DFT results

## In₅P₄As (Cm), V_In (q = 0) defect (site 5 of 5), supercell size: 30 atoms
PBEsol results
mean radial displacement of the defect's first coordination shell (positive outward): -0.278 Å
largest displacement magnitude among host-lattice atoms: 0.490 Å